Calculated properties

r2SCAN+rVV10//rev-vdW-DF2 predicts that *RhH(CO)3 → *Rh(CO)3 + *H over Rh(111) (remark: the same calculation in rev-vdW-DF2 missed its lab check; the slab's lower magnetic state isn't used) has an activation barrier from the adsorbed reactant of 0.13 eV.

r2SCAN+rVV10//rev-vdW-DF2 gives the reaction MoH(Cp)* → Mo(Cp)* + H* on Mo/N-terminated β-Mo2N(001) (remark: the same calculation in rev-vdW-DF2 missed its lab check) an activation barrier from the adsorbed reactant of 0.65 eV.

optB88-vdW//rev-vdW-DF2 predicts that Al(CH3)2Br(a) → Al(CH3)2(a) + Br(a) on Al3Sc(111)-Al/Sc (remark: the same calculation in rev-vdW-DF2 missed its lab check; the saddle is mainly another motion than the bond's breaking) has an activation barrier from the adsorbed reactant of 0.19 eV and an energy of the transition state relative to the gas-phase reactant of -1.33 eV.

optB88-vdW//rev-vdW-DF2 predicts that *CH3CH2OH → *CH3CH2O + *H over Ru(0001) (remark: the same calculation in rev-vdW-DF2 missed its lab check) has an activation barrier from the adsorbed reactant of 0.77 eV and an energy of the transition state relative to the gas-phase reactant of -0.11 eV.